Computed values

compound	space group	system	functional	remark	surface energy [J m⁻²]	expt.
silicon dioxide	Pna2<sub>1</sub>, #33	(010) surface plane, 7.1 Å film	PET-MAD-S 1.6 (machine-learned potential)	-	2.1	SiO2 (amorphous): mean surface energy = 0.259 J/m² (296 K, heat of solution)
rhenium	P6<sub>3</sub>/mmc, #194	(0001) surface plane, 15.7 Å film	r²SCAN	doubtful: it includes the strain energy of another functional's geometry	2.8	-
α-cobalt	-	(0001) surface plane, 10.1 Å film	LDA (VWN)	doubtful: it includes the strain energy of another functional's geometry	2.8	Co (β (HCP), P63/mmc): mean surface energy = 2.1 J/m²
ordered TiSe<sub>0.5</sub>S<sub>0.5</sub>	P-6m2, #187	(11-20) surface plane, 11.5 Å film	PET-OMat-S (machine-learned potential)	-	0.9	-
Hg3SSeTe	P3m1	(11-20) surface plane, 4.5 Å film	GGA-PBE	-	0.1	-
B20 PtAl	P213	(001) surface, 7.3 Å film	GGA-PBEsol	-	1.6	-
Hf<sub>2</sub>CN	Pmmn, #59	(010) surface plane, 9.2 Å film	PET-OMAD-S (machine-learned potential)	-	1.7	-
CdLi<sub>3</sub>	Fm-3m, #225	(110) surface plane, 9.3 Å film	GGA-PBEsol	-	0.7	-